| crystal | space group | system | method | remark | result |
|---|---|---|---|---|---|
| Al | Fm-3m | in compression along [110], other stresses relaxed | r²SCAN | past the first instability in r2SCAN | Al–Al distance for the most elongated neighbor pair under 25% compressive strain 3.157 Å |
| bare TiN(100) slab | - | reaction MoCl5 → MoCl4* + Cl* at a full inhibitor layer of butanal (bound by butanal → C4H7O* + ½ H2; 5.6 per nm²), less one molecule per cell,, 1.78 nm² supercell, gas pressure 10 Pa | transition-state theory on optB88-vdW//r2SCAN+rVV10 | not checked against measurements; a product has no bond to the surface, and might desorb; from a constrained structure, not a true saddle; its electronic state is in doubt; the adsorbed precursor is ionized, so this holds only at about one per cell; the product can fall back, so it assumes a further step that takes 1 s; with estimated vibrations | base-10 logarithm of the per-site net rate in s⁻¹ at 250 °C, assuming no competing reactions 2.0; base-10 logarithm of the per-site net rate in s⁻¹ at 400 °C, assuming no competing reactions -0.2; base-10 logarithm of the per-site net rate in s⁻¹ at 550 °C, assuming no competing reactions -2.8 |
| polar orthorhombic (Pca21) HfO2 | - | (101) film at -1% biaxial strain | r2SCAN+rVV10 | not checked against measurements | direction-averaged clamped-strain static permittivity 20.4; through-thickness static dielectric constant at fixed strain 20.2; one third of the trace of the optical dielectric tensor 4.74; static dielectric constant along the long a axis at fixed strain 18.4; b-axis static k value at fixed strain 21.6; ε_33^S (static, polar axis c) 21.0 |
| a-SiO2 slab with 4.1 surface OH per nm² | - | reaction O-[C4H12NSi]* + Hf(OtBu)4 → O-Hf(OtBu)3* + [C4H12NSi]OtBu (Hf(OtBu)4 = tetrakis(tert-butoxo)hafnium) at a full inhibitor layer of bis(dimethylamino)dimethylsilane (bound by SiMe2(NMe2)2 + H* → SiC4H12N* + C2H7N; 2.1 per nm²), supercell area of 1.45 nm² | optB88-vdW//r2SCAN+rVV10 | not checked against measurements; crowded by its periodic images; one patch of a glass that a learned potential made; the slab has a lower form | activation energy from the adsorbed state 3.07 eV |
| gas-phase dissociative ionization e⁻ + Fe(C2Me2)(CO)3 → Fe(C2Me2)(CO)2 + CO⁺ + 2 e⁻ | - | C2Me2: 2-butyne | B2GP-PLYP-D3(BJ)//ωB97X-D3(BJ) | not checked against measurements; the double hybrid and the other functionals disagree; spin-contaminated | thermodynamic threshold (T = 0 K) 16.93 eV |
| ion-pair production in the gas phase (e + IrFCl3 → IrCl3⁺ + F⁻ + e) | - | - | CCSD(T)//ωB97X-D3(BJ) | not checked against measurements; a ground state's spin is unsure | thermodynamic threshold (T = 0 K) 9.18 eV |
| amorphous In-Ga-Zn-O (In:Ga:Zn = 10:1:1) | - | O atom (bonded to 4 In; 3.47 Å from the defect) at interstitial H (charge -1; as H on metal; nearest metals In at 1.9 Å, In at 2.0 Å, Ga at 2.8 Å, Ga at 3.0 Å and In at 3.1 Å) | LAK on r2SCAN geometries | such values missed their lab check; a learned potential made the glass; usually not the lowest form at this charge | oxygen-17 quadrupolar coupling C_Q 2.16 MHz |
| O vacancy in the vicinity of the a-In3GaZn2O8/a-Al2O3 interface | - | 1.4 Å into the amorphous Al2O3 from interface 2, total charge +2, reaction: H in the O vacancy + H on a nearby anion → the vacancy + H2 | r2SCAN + transition-state theory with a kT/h prefactor | one path at one site in one model; the products have a lower arrangement; not checked against measurements | zero-point-corrected log10 of the reverse reaction rate in s⁻¹ at 125 °C 7.1; zero-point-corrected log10 of the reverse reaction rate in s⁻¹ at 400 °C 9.7 |
| CH(ads) → C(ads) + H(ads) on Ir(111) | - | - | harmonic transition-state theory on rev-vdW-DF2 | this method missed its lab check on barriers | log10 k_fwd (s⁻¹) at 200 °C 2.6; log10 k_fwd (s⁻¹) at 300 °C 4.5; log10 k_fwd (s⁻¹) at 400 °C 5.8; log10 of the backward rate constant in site⁻¹ s⁻¹ at 300 °C and unit coverages 7.6 |
| the gas-phase ion-pair formation e⁻ + W(CO)4(CNMe) → W(CO)3(CNMe)⁻ + CO⁺ + e⁻ | - | CNMe: methyl isocyanide | r2SCAN-D4//ωB97X-D3(BJ) | not checked against measurements | thermodynamic threshold (T = 0 K) 14.15 eV |
| amorphous In-Zn oxide (In:Zn = 1:5) | - | O atom (bonded to 2 In and 2 Zn; 2.71 Å from the defect) at an O vacancy (charge 0; the missing O was bonded to 4 Zn; nearest metals Zn at 1.7 Å, Zn at 1.9 Å, Zn at 2.1 Å, Zn at 2.8 Å and Zn at 2.9 Å) | LAK on r2SCAN geometries | such values missed their lab check; a learned potential made the glass; it may ionize in a larger cell | oxygen-17 quadrupolar coupling C_Q 3.23 MHz |
| amorphous In-Ga-Zn-O (In:Ga:Zn = 3:2:1) | - | O atom (neighbours Ga at 1.81 Å (which has 4 O), In at 2.10 Å (5 O), In at 2.18 Å (5 O), In at 2.61 Å (6 O)), quenched, defect-free, sample ID 1 | r2SCAN ΔSCF | not checked against measurements; a learned potential made the glass | O 1s binding energy relative to the average for oxygen in the defect-free film 0.15 eV |
| Mo substituted at the Nb position in non-crystalline NbN | - | mean value over the sites sampled | RPBE on r2SCAN geometries | not checked against measurements; a learned potential made the glass; the electronic state varies in some hops; sites were chosen for an easy hop of the host's atom | ΔE‡ for the hop into a neighboring Nb vacancy 1.44 eV; ΔQ relative to Nb self-diffusion (ΔE_m − E_b, vacancy mechanism, E_b > 0 for attraction) 0.13 eV |
| adsorbed RuCl3 on Ru(0001) | - | - | detailed balance with unit sticking on RPBE//rev-vdW-DF2 | the same calculation in rev-vdW-DF2 missed its lab check on binding energies; some starts fell apart, so it may be short-lived | lg(k_des/s⁻¹) at T = 200 °C -16.3; lg(k_des/s⁻¹) at T = 300 °C -10.4; lg(k_des/s⁻¹) at T = 400 °C -6.3 |
| amorphous In-Ga-Zn-O (In:Ga:Zn = 2:1:1) | - | O atom (bonded to 3 In and 1 Zn; 2.73 Å from the defect) at an O vacancy holding one H (charge +1; as H on metal; the missing O was bonded to 4 In; nearest metals In at 2.0 Å, In at 2.3 Å, In at 2.5 Å, In at 2.7 Å and In at 3.6 Å) | LAK on r2SCAN geometries | such values missed their lab check; a learned potential made the glass | oxygen-17 quadrupolar coupling C_Q 2.80 MHz |
| the gas-phase reaction CH3OH → CH2OH + H | - | - | a collision-limit estimate on CCSD(T)//PBE0-D3(BJ) with Lindemann falloff | not checked against measurements | log10 of the upper-bound first-order rate constant (s⁻¹) at 300 °C under 100 Pa of N2 -21.7 |